{"formula": "Ga2HgSe2Te2", "sg": "#5", "case": "neutral selenium vacancy (V_{Se}), 35-atom cell, from the pure elements", "xc": "PET-OMAD-S (machine-learned potential)", "defect formation energy [eV]": 2.02}
{"formula": "Ti2Rh", "sg": "I4/mmm", "case": "In substituting for Rh, 5.56% In", "xc": "HSEsol", "average DOS within approximately ±0.4 eV of the Fermi level [states/eV per atom]": 0.361}